{"formula": "second transition state in the aqueous cleavage of the Si-O bond of Si(OH)3-OSiF3 (a cluster model of SiO2) by acid hydrolysis with H3O⁺", "case": "3 further explicit waters, etchant at 1 mol/L, associative path; at this point: Si-O breaks and H transfer", "xc": "B3LYP-D4/C-PCM", "distance between the central Si and the leaving O [Å]": 1.982, "abs(ν_imag) [cm-1]": 278}
{"formula": "hexagonal ZnO (P63mc) in which Ga substitutes for 2.08% of the Zn (dopant concentration 8.8×10²⁰ cm⁻³)", "case": "periodic array of neutral dopants, at the undoped r2SCAN lattice, no spin-orbit coupling", "xc": "HSE06 on r2SCAN geometries", "remark": "this method missed its lab check", "EF − EV [eV]": 3.419, "shift of the absorption edge to higher energy [eV]": 1.029, "electron optical mass [m₀]": 0.411, "bare plasma energy [eV]": 1.72}
{"formula": "gaseous MoO(acac)2", "case": "name: bis(acetylacetonato)oxomolybdenum", "xc": "r2SCAN-D4//ωB97X-D3(BJ)", "remark": "not checked against measurements", "IE_v [eV]": 5.39, "adiabatic ionization energy (AIE) [eV]": 5.08, "vertical electron affinity EA_v [eV]": 0.64}
{"formula": "bulk ZnO", "sg": "P63mc", "case": "etch reaction ZnO(s) + 2 HCl(g) + NMe3(g) → ZnCl2(NMe3)(g) + H2O(g)", "xc": "HSE06-D3(BJ)//r2SCAN+rVV10", "remark": "only r2SCAN+rVV10 has a lab check's verdict", "overall reaction energy per atom removed [eV]": -1.09}
{"formula": "2H-MoS2", "sg": "P63/mmc", "case": "C on S's site, with the pure elements as reservoirs", "xc": "r2SCAN+rVV10 with HSE06 band edges", "remark": "not checked against measurements", "formation energy with the Fermi level at midgap [eV]": 3.87, "ground-state defect charge for EF − EV = Eg/2 [e]": -1}
{"formula": "gaseous CoHF2", "case": "name: difluorohydridocobalt", "xc": "binary-encounter-Bethe (BEB) theory on Hartree-Fock orbitals with an ωB97M-V threshold", "remark": "not checked against measurements; Hartree-Fock's electronic state may differ from DFT's", "electron-impact TICS at 100 eV [Å²]": 5.04, "electron-impact TICS at 200 eV [Å²]": 4.86, "electron-impact TICS at 500 eV [Å²]": 3.40, "electron-impact TICS at 1000 eV [Å²]": 2.23}
{"formula": "gas-phase reaction CF4 → CF3 + F", "xc": "ωB97M(2)//PBE0-D3(BJ)", "reaction enthalpy for bond cleavage at 298 K [kJ mol⁻¹]": 539.4}
{"formula": "amorphous Ga-Zn-O with Ga:Zn = 5:1", "case": "O atom (neighbours Ga at 1.86 Å (which has 4 O), Ga at 1.89 Å (3 O), Ga at 1.90 Å (4 O); 2.96 Å from the defect) at an O vacancy (charge +1; the missing O was bonded to 2 Ga and 2 Zn; nearest metals Ga at 1.8 Å, Zn at 2.0 Å, Zn at 2.2 Å, Ga at 2.3 Å and Ga at 3.2 Å)", "xc": "HSE06 on r2SCAN geometries", "remark": "a learned potential made the glass; this form is never the stable one in HSE06", "atomic s spin population ρs in the PAW sphere [electrons]": 0.008, "p-projected spin density integrated over the atomic PAW sphere [electrons]": 0.040}